gaseous NbOBr, name: bromooxoniobium by ωB97M-V without VV10//ωB97X-D3(BJ) (remark: not checked against measurements) => mean static electronic polarizability 11.6 Å³
gaseous SnHMe, name: hydrido(methyl)tin by ωB97M-V without VV10//ωB97X-D3(BJ) (remark: not checked against measurements) => mean static electronic polarizability 9.21 Å³
gaseous InMe3(OH2), name: aquatrimethylindium by ωB97M-V without VV10//ωB97X-D3(BJ) (remark: not checked against measurements) => mean static electronic polarizability 13.0 Å³
gaseous Ni(MeCp)H, name: hydrido(methylcyclopentadienyl)nickel by ωB97M-V without VV10//ωB97X-D3(BJ) (remark: not checked against measurements) => mean static electronic polarizability 13.9 Å³